Computed values

According to r2SCAN+rVV10, KNaCuAsO4 (I-4) has a theoretical Eg of 0.54 eV. According to r2SCAN meta-GGA, BaSnO2 (P21/c) has a theoretical Eg of 1.80 eV. At the r2SCAN+rVV10 level, TlCrSnS4 (Pm) shows a theoretical Eg of 0.89 eV. According to r2SCANh, Ti4Ta2O13 (Ima2) has a theoretical Eg of 3.36 eV. At the HSE06+D3 level, SmInS3 (P21/m) (remark: 4f levels left out) shows a theoretical Eg of 2.05 eV. According to r2SCANh, AgCuZnSiTe4 (Pc) has a theoretical Eg of 1.76 eV. At the HSE06 hybrid DFT level, CsSr2I5 (P21/c) shows a theoretical Eg of 4.72 eV. At the HSE06 hybrid DFT level, SrGe2As2 (R-3m) shows a theoretical Eg of 0.11 eV. At the HSE06+D3 level, Ca2TeBr2 (R3m) shows a theoretical Eg of 3.25 eV. At the r2SCAN+rVV10 level, BeZn2SnP2Te2 (P-4m2) shows a theoretical Eg of 1.09 eV. According to HSE06 hybrid DFT, zinc-blende BP (F-43m) has a theoretical Eg of 1.96 eV. Experiment gives it a band gap of 2.0 eV (adamantine, 300 K). At the DD-r2SCANH with spin-orbit coupling level, anatase-type ZrO2 (I41/amd) shows a theoretical Eg of 6.65 eV. Experiment gives ZrO2 (phase not stated) a band gap of 5.8 eV. At the HSE06 hybrid DFT level, MgS (F-43m) shows a theoretical Eg of 4.52 eV. At the r2SCAN meta-GGA level, TlBaLaSi3O9 (P-1) shows a theoretical Eg of 4.71 eV. According to HSE06 hybrid DFT, Y4CoSc3W4O24 (P1) has a theoretical Eg of 3.68 eV. According to HSE06 hybrid DFT, AlBN2 (P-4m2) has a theoretical Eg of 4.38 eV.